DFT results

| Compound | System | Functional | Remark | log10 of the reactive sticking coefficient at 300 °C, neglecting site blocking by the layer |
|---|---|---|---|---|
| CH3OH* → CH2OH* + H* on Rh(211) precovered with 2.8 CH2CHCH2/nm² | lateral cell area: 1.07 nm² | harmonic transition-state theory on RPBE//rev-vdW-DF2 | any barrier to entering the layer is left out | -13.5 |
| the reaction RhCl(CO)2* → RhCl(CO)* + CO* on Al/Rh-terminated RhAl(110) precovered with 5.9 CH3 per nm² | 1.01 nm² cell | harmonic transition-state theory on rev-vdW-DF2 | this method missed its lab check on clean surfaces' barriers; any barrier to entering the layer is left out; may be too fast, as any rise to the separated fragments isn't counted | 0.0 |